First-principles data

We ran rVV10 on ordered Sn0.5Ge0.5In2Te4 [C2/m, #12] and found that its enthalpy of formation is -0.22 eV/atom.

We ran HSE06 on ordered Ba0.5Sr0.5BiCuS3 [Amm2, #38] and found that its strong optical absorption onset E_onset at 10 μm⁻¹ is 3.003 eV, its optical reflectance for 589 nm light is 24.74 %, its RI at 589 nm is 2.979, its k (589 nm) is 0.000, its RI at 193 nm is 1.995 and its k (193 nm) is 2.475.

When Mn3ReAu4Ga8 [Fmm2, #42] is calculated with r²SCAN (remark: doubtful: it includes the strain energy of another functional's geometry), the enthalpy of mixing ΔH_mix from the Pmma end members MnAuGa2 and ReAuGa2 is -36.02 meV atom⁻¹.

When an AuCu2Zn(110) slab [Pmm2, #25] (10.8 Å thick) is calculated with r²SCAN+SOC, the work function is 4.88 eV.